DFT results

When monoclinic P₂Te₂O₉ (space group Cc, No. 9) is calculated with HSE06, the magnetic moment is 0.00 μ_B/atom.